DFT results

According to HSE06, a silver-on-indium substitution (Ag_{In}) (11-fold site) in In6Au4Ba (No. 187) (1-in-18 replacement) has a density of states within about 0.4 eV of the Fermi energy of 0.318 states/eV per atom.

At the HSE06 level, barium metasilicate (No. 166) shows an average volume per atom of 12 Å3/atom.

At the r2SCAN level, the (100) surface of CdZn4S5 (Imm2) (7.7 Å film) shows a specific surface energy of 0.5 J m⁻².

At the r2SCAN+SOC level, the (101) face of Nb5SiAs2 (No. 140) (film thickness 11.4 Å) shows a density of states within about 0.2 eV of the Fermi energy of 0.545 states/eV per atom.

According to r2SCAN, a neutral rhodium vacancy (V_{Rh}) (site 2 of 5) in Rh5W (No. 38) (36-atom host supercell) has a density of states within about 0.4 eV of the Fermi energy of 1.010 states/eV per atom.

According to HSE06, In3Ga3Al2P8 (Pm) has a theoretical widest band gap in the vicinity of the Fermi level of 1.899 eV and a theoretical energy gap between occupied and unoccupied states of 1.899 eV.

At the r2SCAN+D3(BJ) level, a freestanding sheet of USb2O6 (No. 12) (thickness of 2 layers) shows a hole effective mass (harmonic mean over directions) of 1.696 m_0.

According to HSE06, Sc2LuMg3N3O3 (No. 12) has an average volume per atom of 11 Å3/atom.

According to HSE06, the (10-10) face of In2Rh3Mg (No. 164) (film thickness 11.6 Å) has a work function Φ of 4.2 eV.

According to r2SCAN, GaBN2 (P-4m2) (remark: doubtful: the cell and its end members may not have kept one structure) has an energy relative to the composition-weighted average of GaN and BN in their F-43m forms of 349.8 meV atom⁻¹.

According to r2SCAN, the (101) face of NiCr4V5 (No. 123) (film thickness 8.5 Å) has a specific surface energy of 3.2 J m⁻².

At the rVV10 level, Li substituting for Cu in LaCu2Sb2Se2O4 (I4/mmm) (1 in 8) shows a density of states within about 0.4 eV of the Fermi energy of 0.308 states/eV per atom.

According to MS0, a freestanding sheet of MnGeCl4 (No. 12) (1L) has an electron affinity (EA) of 3.5 eV.

At the HSE06+D3(BJ) level, In6TeSeF14 (No. 8) (remark: doubtful: it includes the strain energy of another functional's geometry) shows an energy relative to the composition-weighted average of In3SeF7 and In3TeF7 in their P3m1 forms of 0.793 meV atom⁻¹.

According to r2SCAN, Ni substituting for Pt in A15 Nb3Pt (Pm-3n) (1 in 8) has a unit cell dimension a of 5.160 Å, an average of the 12 shortest interatomic distances from the doping site of 2.844 Å and an atomic volume change ΔΩ/Ω_0 of -0.653 %.

According to HSE06, the neutral xenon interstitial (Xe_{i}) in Zn3PtSc3Si2 (No. 157) (27-atom supercell, elemental reference states) (remark: doubtful: it includes the strain energy of another functional's geometry) has a formation energy E_f of 10.9 eV.

According to mBEEF, Cr2LaSiGeC (No. 99) has a density of states within about 0.4 eV of the Fermi energy of 0.515 states/eV per atom, a spin polarisation in the vicinity of the Fermi level of -6.73 % and a highest spin magnetic moment among all atomic sites of 1.647 μ_B.

According to r2SCAN, a neutral tantalum vacancy (V_{Ta}) (site 1 of 5) in Ta7HfC8 (No. 10) (32-atom host supercell) has a density of states within about 0.4 eV of the Fermi energy of 0.270 states/eV per atom.

According to r2SCAN+rVV10, a gallium-on-tin substitution (Ga_{Sn}) (next to 3 In, 4 Ni and 2 Rh) in Sn3In3Ni5Rh (No. 25) (1-in-6 replacement) has a substitution energy of -0.1 eV.

At the r2SCAN level, the (100) face of AuLaN (No. 129) (film thickness 3.6 Å) shows a work function Φ of 2.1 eV.

At the PBEsol level, Sr4CaZn (P4/mmm) shows an average volume per atom of 42 Å3/atom.

According to r2SCAN, the (11-20) face of Hg3MgS3Se (No. 160) (film thickness 4.2 Å) has a specific surface energy of 0.3 J m⁻².

According to HSE06, the (100) face of Zn4CdMgO6 (No. 12) (film thickness 13.0 Å) has an electron affinity (EA) of 3.8 eV.

According to PBEsol+DMFT, In2PdRh (No. 123) has a maximum dynamically screened moment of a d shell in the paramagnetic state of 0.099 μ_B and a max. instantaneous d moment of 1.133 μ_B.

According to LDA, Ga2CuTe4 (No. 111) has a density of states within about 0.4 eV of the Fermi energy of 0.436 states/eV per atom.

At the PBEsol level, the (110) face of GaCuY2 (No. 123) (film thickness 9.7 Å) shows a density of states within about 0.2 eV of the Fermi energy of 0.816 states/eV per atom.

At the optB88-vdW level, chromium nitride (No. 87) shows a density of states within about 0.4 eV of the Fermi energy of 0.731 states/eV per atom.

According to HSEsol, the (100) face of AlZnBaSi2 (No. 119) (film thickness 6.7 Å) (remark: doubtful: it includes the strain energy of another functional's geometry) has a specific surface energy of 0.8 J m⁻².

At the optPBE-vdW level, the (10-10) surface of Ni6Ge2Si (P-62m) (5.6 Å film) shows a density of states within about 0.2 eV of the Fermi energy of 0.619 states/eV per atom.

According to TASK, a thin film exposing the (010) face of GaNaK2As2 (film thickness ~7 Å) has an ionization potential (IP) of 1.7 eV.

At the rMS-RPBEl level, the (010) face of W3Ta (No. 71) (film thickness 4.5 Å) (remark: doubtful: it includes the strain energy of another functional's geometry) shows a specific surface energy of 3.2 J m⁻².

According to HSE06, neutral antisite gallium on the scandium sublattice (Ga_{Sc}) in GaIn2Sc2N5 (No. 71) (30-atom supercell, elemental reference states) (remark: doubtful: it includes the strain energy of another functional's geometry) has a formation energy E_f of 4.1 eV.